Formula	Method	Computed minimum direct energy gap [eV]	lab value
wurtzite gallium(III) nitride	HSEsol	2.925	band gap = 3.4 eV (hexagonal)